First-principles data

When the aqueous cleavage of the Si-O bond of Si(CH3)-O at a corner of the cage Si4O6, whose other corners bear H (a cluster model of a low-k organosilicate) by F⁻ (3 further explicit waters, etchant at 1 mol/L, associative path) is calculated with ωB97M-V/SMD//B3LYP-D4 (remark: this method missed its lab check; the change with temperature is unreliable), the overall free-energy barrier ΔG‡ (80 °C, largest climb from the reactants or any earlier minimum) is 52.5 kJ/mol and the log10(k<sub>Eyring</sub>/s⁻¹) per bond at 80 °C with 1 mol/L etchant is 5.1.

We ran ωB97M-V/SMD//B3LYP-D4 on aqueous Si-O scission with H<sub>2</sub>SO<sub>4</sub> as the etching species (Si(OH)<sub>3</sub>-OSi(OH)<sub>3</sub> cluster for SiO<sub>2</sub>) (3 further explicit waters, etchant at 1 mol/L, its parts already together, associative path) (remark: this method missed its lab check; the change with temperature is unreliable) and found that its overall free-energy barrier ΔG‡ (80 °C, largest climb from the reactants or any earlier minimum) is 75.7 kJ/mol, its log10 of the Eyring rate constant per bond (s⁻¹) at 80 °C and 1 M preassociated etchant is 1.7, its overall free-energy barrier ΔG‡ (160 °C, largest climb from the reactants or any earlier minimum) is 93.4 kJ/mol and its log10 of the Eyring rate constant per bond (s⁻¹) at 160 °C and 1 M preassociated etchant is 1.7.